Q: What does LAK on r²SCAN+rVV10 geometries give for 2H-MoTe2 (P63/mmc) with O on 2.08% of the Te sites (5.4×10²⁰ cm⁻³) (bulk layered crystal, periodic array of neutral dopants, at the undoped r2SCAN+rVV10 lattice, no spin-orbit coupling) (remark: not checked against measurements)?
A: The change in energy on doping of the lowest level arising from the conduction band edge splitting is 0.018 eV, the unfolded spectral weight of the lowest component of the split conduction band minimum is 66 %, the shift with doping of the next-to-lowest level of the split conduction band minimum (CBM) is 0.091 eV and the spectral weight of the second-lowest level of the split conduction band edge is 27 %.

Task: estimate the TASK on r²SCAN geometries result for heavily doped AlAs (F-43m) with 1.56% substitution of As by S ([S] = 3.4×10²⁰ cm⁻³) (periodic array of neutral dopants, at the undoped r2SCAN lattice, no spin-orbit coupling) (remark: not checked against measurements).
Answer: change in energy on doping of the lowest level arising from the conduction band edge splitting -0.085 eV, unfolded spectral weight of the lowest component of the split conduction band minimum 32 %, shift with doping of the next-to-lowest level of the split conduction band minimum (CBM) -0.035 eV and spectral weight of the second-lowest level of the split conduction band edge 66 %

Task: estimate the r2SCAN meta-GGA result for Ge_Ti-doped cubic SrTiO3 (Pm-3m) at 6.25% Ti-site occupancy (1.0×10^21 cm^-3) (periodic array of neutral dopants, at the undoped r2SCAN lattice, no spin-orbit coupling) (remark: not checked against measurements).
Answer: change in energy on doping of the lowest level arising from the conduction band edge splitting 0.044 eV, unfolded spectral weight of the lowest component of the split conduction band minimum 82 %, shift with doping of the next-to-lowest level of the split conduction band minimum (CBM) 0.265 eV and spectral weight of the second-lowest level of the split conduction band edge 12 %

Task: estimate the LAK on r²SCAN geometries result for InGaZnO4 (R3m) containing 3.1×10²¹ cm⁻³ of Ge_Zn defects (25% of Zn sites) (crystal with Ga and Zn in separate layers, periodic array of neutral dopants, at the undoped r2SCAN lattice, site symmetry m, no spin-orbit coupling) (remark: not checked against measurements; the host is distorted throughout the cell; the conduction band edge is ill-defined).
Answer: change in energy on doping of the lowest level arising from the conduction band edge splitting -1.101 eV, unfolded spectral weight of the lowest component of the split conduction band minimum 44 %, shift with doping of the next-to-lowest level of the split conduction band minimum (CBM) 0.973 eV and spectral weight of the second-lowest level of the split conduction band edge 47 %

Q: What does TASK on r²SCAN geometries give for heavily doped AlP (F-43m) with 1.56% substitution of P by S ([S] = 3.8×10²⁰ cm⁻³) (periodic array of neutral dopants, at the undoped r2SCAN lattice, no spin-orbit coupling) (remark: not checked against measurements)?
A: The change in energy on doping of the lowest level arising from the conduction band edge splitting is -0.102 eV, the unfolded spectral weight of the lowest component of the split conduction band minimum is 32 %, the shift with doping of the next-to-lowest level of the split conduction band minimum (CBM) is -0.018 eV and the spectral weight of the second-lowest level of the split conduction band edge is 67 %.

Task: estimate the HSE06 on r²SCAN geometries result for ZnTe (F-43m) with a substitutional gallium concentration of 1.1×10²¹ cm⁻³ (6.25% of the zinc sublattice) (periodic array of neutral dopants, at the undoped r2SCAN+rVV10 lattice, no spin-orbit coupling) (remark: not checked against measurements; its carriers are neither clearly free nor bound; the conduction band edge is ill-defined).
Answer: energy shift upon doping of the lowest majority-spin level of the split conduction band minimum -0.842 eV, spectral weight of the lowest-energy component of the split conduction band edge E_c for majority-spin electrons 36 %, majority-spin energy shift due to doping of the second-lowest-lying level of the split conduction band bottom 0.194 eV and spectral weight of the second-lowest level into which the conduction band edge splits, majority spin 60 %

Q: What does LAK on r²SCAN geometries give for Mo-doped MgZnO2 (Pmc2₁), 6.25% Mo_Zn, 1.3×10²¹ cm⁻³ (ordered alloy, periodic array of neutral dopants, at the undoped r2SCAN lattice, site symmetry 1, no spin-orbit coupling) (remark: not checked against measurements; another form is close in energy, and other methods may prefer it; its carriers are neither clearly free nor bound; the conduction band edge is ill-defined)?
A: The energy shift upon doping of the lowest majority-spin level of the split conduction band minimum is -0.474 eV, the spectral weight of the lowest-energy component of the split conduction band edge E_c for majority-spin electrons is 51 %, the majority-spin energy shift due to doping of the second-lowest-lying level of the split conduction band bottom is 0.469 eV and the spectral weight of the second-lowest level into which the conduction band edge splits, majority spin is 43 %.

Task: estimate the LAK on r²SCAN geometries result for Zn-site-doped ZnO (P63mc, [P]/([P]+[Zn]) = 6.25%, N_P = 2.6×10²¹ cm⁻³) (periodic array of neutral dopants, at the undoped r2SCAN lattice, site symmetry m, no spin-orbit coupling) (remark: not checked against measurements).
Answer: change in energy on doping of the lowest level arising from the conduction band edge splitting -1.768 eV, unfolded spectral weight of the lowest component of the split conduction band minimum 9 %, shift with doping of the next-to-lowest level of the split conduction band minimum (CBM) 0.524 eV and spectral weight of the second-lowest level of the split conduction band edge 71 %

Q: What does HSE06 on r²SCAN geometries give for diamond (Fd-3m) with Ge on 1.56% of the C sites (2.8×10²¹ cm⁻³) (periodic array of neutral dopants, at the undoped r2SCAN lattice, no spin-orbit coupling) (remark: not checked against measurements)?
A: The change in energy on doping of the lowest level arising from the conduction band edge splitting is -0.081 eV, the unfolded spectral weight of the lowest component of the split conduction band minimum is 47 %, the shift with doping of the next-to-lowest level of the split conduction band minimum (CBM) is 0.022 eV and the spectral weight of the second-lowest level of the split conduction band edge is 49 %.

Task: estimate the LAK on r²SCAN geometries result for cubic In2O3 (space group Ia-3) in which Bi replaces 3.12% of the In atoms (9.5×10²⁰ cm⁻³) (periodic array of neutral dopants, site beside 6 O, at the undoped r2SCAN lattice, site symmetry -3, no spin-orbit coupling) (remark: not checked against measurements; another form is close in energy, and other methods may prefer it; the conduction band edge is ill-defined).
Answer: change in energy on doping of the lowest level arising from the conduction band edge splitting -1.141 eV, unfolded spectral weight of the lowest component of the split conduction band minimum 34 %, shift with doping of the next-to-lowest level of the split conduction band minimum (CBM) 0.436 eV and spectral weight of the second-lowest level of the split conduction band edge 64 %

Task: estimate the r2SCAN meta-GGA result for 4H-SiC (P63mc) doped with titanium to 1.3×10²¹ cm⁻³ (2.78% of the carbon sites) (periodic array of neutral dopants, site beside 4 Si (quasi-cubic), at the undoped r2SCAN lattice, site symmetry m, no spin-orbit coupling) (remark: not checked against measurements; the conduction band edge is ill-defined).
Answer: change in energy on doping of the lowest level arising from the conduction band edge splitting -0.905 eV, unfolded spectral weight of the lowest component of the split conduction band minimum 12 %, shift with doping of the next-to-lowest level of the split conduction band minimum (CBM) -0.046 eV, spectral weight of the second-lowest level of the split conduction band edge 42 %, doping-induced shift of the third-lowest CBM sublevel 0.571 eV and third-lowest split CB-edge level spectral weight 27 %

Task: estimate the HSE06 on r²SCAN geometries result for 4H-SiC:Tl (P63mc, 1.56% of Si sites, [Tl] = 7.6×10²⁰ cm⁻³) (periodic array of neutral dopants, site beside 4 C (hexagonal), at the undoped r2SCAN lattice, site symmetry 3m, no spin-orbit coupling) (remark: not checked against measurements; another form is close in energy, and other methods may prefer it).
Answer: doping-induced shift of the lowest sublevel of the split E_c (minority spin, ↓) 0.010 eV, spectral weight of the lowest level of the split conduction band edge (minority spin) 28 %, ΔE_CBM (doped − undoped, 2nd-lowest sublevel, minority spin) 0.062 eV and minority-spin spectral weight of the second-lowest CBM sublevel 58 %